Calculated properties

At the DFT-r2SCAN level, Co₆NiPd (#12) shows a Ni magnetic moment of 0.71 Bohr magnetons and a Pd magnetic moment of 0.28 Bohr magnetons.
At the DFT-r2SCAN level, Rh2FeSn (I4/mmm) shows a Rh magnetic moment of 0.43 Bohr magnetons and a Fe magnetic moment of 3.38 Bohr magnetons.
According to r²SCAN+U, KNpPuBr₆ (#163) has a Np magnetic moment of 3.85 Bohr magnetons and a Pu magnetic moment of 5.51 Bohr magnetons.
At the r²SCAN+rVV10 level, Y₅CoBi₂ (#62) shows a Co magnetic moment of -1.11 Bohr magnetons.
According to r²SCAN+U+rVV10, YCrCl₆ (#5) has a Cr magnetic moment of 2.74 Bohr magnetons.
At the DFT-r2SCAN level, PdIr2F9 (P321) shows a Pd magnetic moment of 1.33 Bohr magnetons and an Ir magnetic moment of 0.31 Bohr magnetons.
At the DFT-r2SCAN level, SrNi2GeN (Cmcm) shows a Ni magnetic moment of 0.35 Bohr magnetons and a N magnetic moment of 0.29 Bohr magnetons.
At the DFT-r2SCAN level, rock-salt europium(II) oxide shows a Eu magnetic moment of 6.65 Bohr magnetons and an O magnetic moment of -0.09 Bohr magnetons. Experiment gives it an ordered moment of 6.9 μB (rock salt, for Eu).
According to r²SCAN+U, Ag₄NiTeO₆ (#2) has a Ni magnetic moment of 1.68 Bohr magnetons.
At the DFT-r2SCAN level, La₂AlCrS₆ (#14) shows a Cr magnetic moment of 2.74 Bohr magnetons.
According to r²SCAN+U, CsCr₂ZrO₈ (#164) has a Cr magnetic moment of 0.43 Bohr magnetons and a Zr magnetic moment of 0.05 Bohr magnetons.
At the DFT-r2SCAN level, TiFe₂Ir (#123) shows a Ti magnetic moment of -0.57 Bohr magnetons, a Fe magnetic moment of 2.78 Bohr magnetons and an Ir magnetic moment of 0.30 Bohr magnetons.